First-principles data

Task: estimate the LDA result for PtAg3 (space group #65).
Answer: N(E) within ~0.2 eV of EF 0.316 states/eV per atom and average Fermi velocity 8.059 10⁵ m/s

Task: estimate the optB88-vdW result for Zr2NbN3 (space group #164).
Answer: N(E) within ~0.2 eV of EF 0.367 states/eV per atom